Calculated properties

Within PBEsol, Ga<sub>2</sub>LiNaSe<sub>4</sub> (space group C222<sub>1</sub>) is found to have a distance from lithium to the furthest atom in its first coordination sphere of 2.645 angstrom.